{"compound": "a free-standing (001) film of 6 cation layers cut from polar orthorhombic (Pca21) HfO2", "system": "polar axis c, 1×2 cell, with 2 × (OH⁻ added on the positive face and H⁺ added on the negative face), doped with 1 Ta for Hf and 1 N for O per 52 Å² cell, dopants in the outermost cation layer at the polarization's positive face", "method": "r2SCAN+rVV10", "remark": "not checked against measurements; includes a lasting rearrangement of the host", "average effective coordination number of Ta": 5.6, "average Ta–ligand distance in the first coordination shell [Å]": 1.990, "average Bader effective charge of Ta [e]": 2.90, "mean number of cations bound to NH2": 2, "mean bond length of NH2 [Å]": 2.23, "mean Bader charge of NH2 [e]": -0.56}